DFT results

## Cd3MnFe4Ga4S16 in P1
hybrid DFT (HSE06) results
calculated VBM–CBM gap: 2.3 eV

## orthorhombic Ni5ZrO4(BO3)2 in Pmc2_1
hybrid DFT (HSE06) results
calculated smallest valence-to-conduction band separation at the same k-point: 3.11 eV
mass density: 5.28 g/cm³
formation energy with respect to competing phases: 48 meV atom⁻¹

## monoclinic Sc2GaTiO5 in P2_1/m
r2SCAN+U results
V/N: 12 Å³/atom

## monoclinic ZnFeInO4 in P2_1/m
r2SCAN+U results
E_f: -1.8 eV atom⁻¹